Computed values

| crystal | case | functional | remark | result |
|---|---|---|---|---|
| non-crystalline Ga-Zn oxide of metal composition Ga:Zn = 1:1 | O atom (bonded to 1 Ga and 3 Zn; 2.95 Å from the defect) at an O vacancy holding one H (charge +1; as H on metal; the missing O was bonded to 2 Ga and 1 Zn; nearest metals Zn at 1.9 Å, Ga at 2.0 Å, Ga at 3.1 Å, Zn at 3.3 Å and Zn at 3.5 Å) | HSE06 on r2SCAN geometries | such values missed their lab check; a learned potential made the glass | NQCC C_Q for ¹⁷O -2.44 MHz |
| non-crystalline Ga-Zn oxide of metal composition Ga:Zn = 2:1 | O atom (bonded to 3 Ga; 2.98 Å from the defect) at interstitial H (charge -1; as H on metal; nearest metals Ga at 1.6 Å, Ga at 3.3 Å, Ga at 3.4 Å, Ga at 3.5 Å and Ga at 3.5 Å) | r2SCAN | such values missed their lab check; a learned potential made the glass; usually not the lowest form at this charge | NQCC C_Q for ¹⁷O 4.98 MHz; asymmetry ηQ of the quadrupole coupling tensor 0.78 |
| non-crystalline In-Ga oxide of metal composition In:Ga = 1:5 | O atom (bonded to 3 Ga; 2.69 Å from the defect) at an O vacancy holding two H (charge 0; as two H on metals; the missing O was bonded to 1 In and 2 Ga; nearest metals Ga at 2.0 Å, In at 2.0 Å, Ga at 2.4 Å, Ga at 3.0 Å and Ga at 3.2 Å) | LAK on r2SCAN geometries | such values missed their lab check; a learned potential made the glass | NQCC C_Q for ¹⁷O 5.14 MHz |
| amorphous In-Ga-Zn oxide (In:Ga:Zn = 1:3:6) | O atom (bonded to 3 In and 1 Zn at 2.12 to 2.41 Å), defect-free, quenched sample 6 | LAK on r2SCAN geometries | such values missed their lab check; a learned potential made the glass; the sign means little, as η is near 1 | NQCC C_Q for ¹⁷O 3.75 MHz |
| amorphous Ga2O3 | O atom (bonded to 3 Ga at 1.88 to 1.92 Å), defect-free, quenched sample 7 | r2SCAN with semicore states | such values missed their lab check; a learned potential made the glass | NQCC C_Q for ¹⁷O 6.42 MHz |
| amorphous In-Ga-Zn oxide (In:Ga:Zn = 1:4:1) | O atom (bonded to 1 In and 2 Ga at 1.81 to 2.13 Å), defect-free, quenched sample 4 | LAK on r2SCAN geometries | such values missed their lab check; a learned potential made the glass | NQCC C_Q for ¹⁷O 6.23 MHz |
| non-crystalline In-Zn oxide of metal composition In:Zn = 1:3 | O atom (bonded to 1 In and 3 Zn; 2.73 Å from the defect) at interstitial H (charge -1; as H on metal; nearest metals Zn at 1.5 Å, Zn at 1.8 Å, Zn at 2.1 Å, Zn at 2.7 Å and Zn at 3.1 Å) | HSE06 on r2SCAN geometries | such values missed their lab check; a learned potential made the glass; usually not the lowest form at this charge | NQCC C_Q for ¹⁷O -1.83 MHz |
| non-crystalline In-Zn oxide of metal composition In:Zn = 5:1 | O atom (bonded to 4 In at 2.06 to 2.63 Å), defect-free, quenched sample 3 | r2SCAN with semicore states | such values missed their lab check; a learned potential made the glass | NQCC C_Q for ¹⁷O 1.64 MHz |
| amorphous In-Ga-Zn-O (In:Ga:Zn = 2:1:2) | O atom (bonded to 1 In, 1 Ga and 2 Zn at 1.90 to 2.46 Å), defect-free, quenched sample 7 | r2SCAN with semicore states | such values missed their lab check; a learned potential made the glass | NQCC C_Q for ¹⁷O 4.59 MHz |
| non-crystalline In-Zn oxide of metal composition In:Zn = 1:5 | O atom (bonded to 1 In and 3 Zn; 2.84 Å from the defect) at interstitial H (charge -1; as a hydroxyl; nearest metals Zn at 2.3 Å, Zn at 2.3 Å, Zn at 2.6 Å, In at 2.6 Å and In at 2.6 Å) | LAK on r2SCAN geometries | such values missed their lab check; a learned potential made the glass; metals trap two of the electrons, and in HSE06 such forms are almost never as stable as charge +1 | NQCC C_Q for ¹⁷O -2.73 MHz |
| amorphous InGaZnO4 | O atom (bonded to 3 Ga; 3.98 Å from the defect) at an O vacancy with one H 2.7 Å away (charge -1; as H on metal; the missing O was bonded to 1 In and 2 Zn; the metals nearest to the vacant site are Zn at 1.2 Å, Zn at 1.8 Å, In at 2.3 Å, Ga at 2.9 Å and Ga at 2.9 Å) | HSE06 on r2SCAN geometries | such values missed their lab check; a learned potential made the glass; metals trap two of the electrons, and in HSE06 such forms are almost never as stable as charge +1 | NQCC C_Q for ¹⁷O 5.08 MHz |
| amorphous In-Ga-Zn-O (In:Ga:Zn = 3:2:1) | O atom (bonded to 2 In and 1 Ga; to 3 In and 1 Ga without the defect; 3.86 Å from the defect) at an O vacancy (charge 0; the missing O was bonded to 3 In; nearest metals In at 1.9 Å, In at 1.9 Å, In at 2.5 Å, In at 3.0 Å and Ga at 3.4 Å) | LAK on r2SCAN geometries | such values missed their lab check; a learned potential made the glass | NQCC C_Q for ¹⁷O 5.54 MHz |
| non-crystalline In-Ga oxide of metal composition In:Ga = 3:1 | O atom (bonded to 3 In and 1 Ga at 1.93 to 2.29 Å), defect-free, quenched sample 5 | LAK on r2SCAN geometries | such values missed their lab check; a learned potential made the glass | NQCC C_Q for ¹⁷O 1.66 MHz |
| non-crystalline In-Zn oxide of metal composition In:Zn = 1:2 | O atom (bonded to 3 In and 2 Zn at 2.06 to 2.44 Å), defect-free, quenched sample 7 | r2SCAN with semicore states | such values missed their lab check; a learned potential made the glass | NQCC C_Q for ¹⁷O 1.24 MHz |
| amorphous In-Ga-Zn-O (In:Ga:Zn = 2:3:1) | O atom (bonded to 1 In and 2 Ga; 3.38 Å from the defect) at an O vacancy holding one H (charge -1; as H on metal; the missing O was bonded to 2 In and 2 Ga; nearest metals In at 1.6 Å, In at 2.1 Å, Ga at 2.2 Å, Ga at 2.3 Å and Zn at 3.4 Å) | r2SCAN | such values missed their lab check; a learned potential made the glass; metals trap two of the electrons, and in HSE06 such forms are almost never as stable as charge +1; the sign means little, as η is near 1 | NQCC C_Q for ¹⁷O -4.92 MHz; asymmetry ηQ of the quadrupole coupling tensor 0.93 |
| non-crystalline In-Ga oxide of metal composition In:Ga = 1:2 | O atom (bonded to 2 In and 2 Ga at 1.85 to 2.63 Å), defect-free, quenched sample 6 | LAK on r2SCAN geometries | such values missed their lab check; a learned potential made the glass | NQCC C_Q for ¹⁷O 3.79 MHz |
| amorphous In-Ga-Zn-O (In:Ga:Zn = 2:1:3) | O atom (bonded to 2 In and 1 Zn; 3.80 Å from the defect) at interstitial H (charge +1; as a hydroxyl; nearest metals In at 2.5 Å, Zn at 2.6 Å, In at 2.6 Å, Zn at 2.7 Å and Zn at 2.8 Å) | HSE06 on r2SCAN geometries | such values missed their lab check; a learned potential made the glass | NQCC C_Q for ¹⁷O 6.00 MHz |
| non-crystalline Ga-Zn oxide of metal composition Ga:Zn = 5:1 | O atom (bonded to 2 Ga and 1 Zn; 3.94 Å from the defect) at interstitial H (charge -1; as H on metal; nearest metals Ga at 1.6 Å, Zn at 1.9 Å, Ga at 3.0 Å, Ga at 3.2 Å and Ga at 3.2 Å) | HSE06 on r2SCAN geometries | such values missed their lab check; a learned potential made the glass; usually not the lowest form at this charge | NQCC C_Q for ¹⁷O -3.01 MHz |
| non-crystalline In-Ga oxide of metal composition In:Ga = 2:1 | O atom (bonded to 2 In and 1 Ga at 1.84 to 2.13 Å), defect-free, quenched sample 3 | r2SCAN with semicore states | such values missed their lab check; a learned potential made the glass | NQCC C_Q for ¹⁷O 3.03 MHz |
| amorphous In-Ga-Zn-O (In:Ga:Zn = 3:1:1) | O atom (bonded to 3 In and 1 Zn; 2.97 Å from the defect) at an O vacancy holding two H (charge +2; as one H on metal and a hydroxyl; the missing O was bonded to 2 In and 1 Ga; nearest metals Ga at 1.7 Å, In at 2.3 Å, In at 2.9 Å, In at 3.3 Å and Zn at 3.4 Å) | r2SCAN | such values missed their lab check; a learned potential made the glass; includes a lasting rearrangement of the glass | NQCC C_Q for ¹⁷O -4.13 MHz; asymmetry ηQ of the quadrupole coupling tensor 0.73 |
| amorphous In2O3 | O atom (bonded to 3 In; 2.86 Å from the defect) at interstitial H (charge -1; as H on metal; nearest metals In at 1.8 Å, In at 2.0 Å, In at 3.1 Å, In at 3.2 Å and In at 3.2 Å) | LAK on r2SCAN geometries | such values missed their lab check; a learned potential made the glass; usually not the lowest form at this charge | NQCC C_Q for ¹⁷O 5.18 MHz |
| non-crystalline In-Zn oxide of metal composition In:Zn = 1:1 | O atom (bonded to 2 In and 2 Zn; 3.00 Å from the defect) at an O vacancy with one H 2.3 Å away (charge -1; as H on metal; the missing O was bonded to 1 In and 3 Zn; the metals nearest to the vacant site are In at 1.9 Å, Zn at 2.0 Å, Zn at 2.2 Å, Zn at 2.2 Å and In at 3.0 Å) | r2SCAN | such values missed their lab check; a learned potential made the glass; it may ionize in a larger cell; metals trap two of the electrons, and in HSE06 such forms are almost never as stable as charge +1; the sign means little, as η is near 1 | NQCC C_Q for ¹⁷O 1.67 MHz; asymmetry ηQ of the quadrupole coupling tensor 0.95 |
| non-crystalline Ga-Zn oxide of metal composition Ga:Zn = 1:2 | O atom (bonded to 1 Ga and 3 Zn; 2.63 Å from the defect) at interstitial H (charge -1; as H on metal; nearest metals Zn at 1.6 Å, Zn at 1.7 Å, Zn at 2.3 Å, Zn at 2.5 Å and Ga at 2.9 Å) | LAK on r2SCAN geometries | such values missed their lab check; a learned potential made the glass; usually not the lowest form at this charge | NQCC C_Q for ¹⁷O 2.58 MHz |
| amorphous In-Ga-Zn-O (In:Ga:Zn = 1:1:2) | O atom (bonded to 2 In and 2 Zn; 3.22 Å from the defect) at an O vacancy (charge +2; the missing O was bonded to 2 In and 2 Zn; nearest metals Zn at 2.3 Å, In at 2.3 Å, In at 2.3 Å, Zn at 2.8 Å and Zn at 3.2 Å) | LAK on r2SCAN geometries | such values missed their lab check; a learned potential made the glass | NQCC C_Q for ¹⁷O 1.71 MHz |
| non-crystalline In-Zn oxide of metal composition In:Zn = 2:1 | O atom (bonded to 3 In; 3.75 Å from the defect) at two interstitial H from a split H2 (charge 0; as one H on metal and a hydroxyl; the metals nearest to either H are Zn at 1.6 Å, Zn at 1.7 Å, In at 2.6 Å, Zn at 2.6 Å and In at 2.6 Å) | LAK on r2SCAN geometries | such values missed their lab check; a learned potential made the glass | NQCC C_Q for ¹⁷O 2.21 MHz |
| amorphous In-Ga-Zn oxide (In:Ga:Zn = 1:2:1) | O atom (bonded to 1 In and 2 Ga; 3.13 Å from the defect) at an O vacancy (charge +2; the missing O was bonded to 1 In, 1 Ga and 1 Zn; nearest metals Zn at 2.4 Å, Ga at 2.8 Å, In at 2.9 Å, Ga at 3.1 Å and Ga at 3.2 Å) | r2SCAN | such values missed their lab check; a learned potential made the glass | NQCC C_Q for ¹⁷O 6.37 MHz; asymmetry ηQ of the quadrupole coupling tensor 0.11 |
| amorphous In-Ga-Zn-O (In:Ga:Zn = 5:1:6) | O atom (bonded to 3 In and 1 Zn; 3.67 Å from the defect) at interstitial H (charge -1; as a hydroxyl; nearest metals Zn at 2.6 Å, In at 2.7 Å, Ga at 2.8 Å, Zn at 2.8 Å and In at 2.8 Å) | LAK on r2SCAN geometries | such values missed their lab check; a learned potential made the glass; it may ionize in a larger cell; metals trap two of the electrons, and in HSE06 such forms are almost never as stable as charge +1 | NQCC C_Q for ¹⁷O 2.77 MHz |